1. monoclinic NpSbTe₄ in #12: r2SCAN+rVV10 electrons per atom (filled shells, Np 6d) 2.4, electrons per atom (filled shells, Np 5f) 4.0, band centre from the Fermi level (filled shells, Np 5f) -0.95 eV, electrons per atom (filled shells, Sb 5s) 1.8, band centre from the Fermi level (filled shells, Sb 5s) -8.99 eV, electrons per atom (filled shells, Sb 5p) 2.7
2. monoclinic Ag₃(AsF₆)I₂ in #12: r2SCAN+rVV10 electrons per atom (filled shells, I 5p) 5.3, band centre from the valence band top (filled shells, I 5p) -2.60 eV, electrons per atom (filled shells, F 2p) 5.6, band centre from the valence band top (filled shells, F 2p) -5.29 eV
3. orthorhombic cesium lithium arsenide (CsLi₂As) in #59: r2SCAN+rVV10 electrons per atom (filled shells, Cs 5p) 5.9, band centre from the valence band top (filled shells, Cs 5p) -9.80 eV, electrons per atom (filled shells, As 4s) 1.7, band centre from the valence band top (filled shells, As 4s) -9.17 eV, electrons per atom (filled shells, As 4p) 4.9, band centre from the valence band top (filled shells, As 4p) -1.13 eV
4. tetragonal Ca-Zn-Al-Sn compound Ca₂Zn₃Al₄Sn in #115: r²SCAN electrons per atom (filled shells, Zn 3d) 9.9, band centre from the Fermi level (filled shells, Zn 3d) -7.76 eV, electrons per atom (filled shells, Al 3p) 2.9, band centre from the Fermi level (filled shells, Al 3p) -2.98 eV, electrons per atom (filled shells, Sn 5s) 1.3, band centre from the Fermi level (filled shells, Sn 5s) -8.33 eV